Simulation summary

Si(100)-(2×1), with one I on each dimer atom, etch step (*Si)2(*SiI)SiI + F2(g) → (*Si)2SiIF + *SiIF (F2 breaking the Si-Si dimer bond), 1.18 nm² cell by r²SCAN+rVV10 (remark: a ligand bridges two atoms, which the equation doesn't show; includes the strain of a crowded layer) -> length of the new Si-F bond in the product (shorter of two) 1.62 Å, length of the new Si-F bond in the product (longer of two) 1.72 Å